Simulation summary

Al10CoMo (R-3), biaxial ε∥ = +2.4%, (0001) plane | GGA-PBEsol | mean atomic volume: 15.3 Å3/atom
epsilon-CoSi, biaxial ε∥ = +0.5%, (001) plane | LDA | mean atomic volume: 10.4 Å3/atom
Ni6Pt7Co (C2/m) | MACE-MPA-0 (machine-learned potential) | B0: 225 GPa
PdNi5 (R32), no spin | GGA-PBEsol (remark: doubtful: the average over energy may be far from the value at the Fermi level itself, and can even change the other way) | density of states N(E) averaged over approximately EF ± 0.4 eV: 2.249 states/eV per atom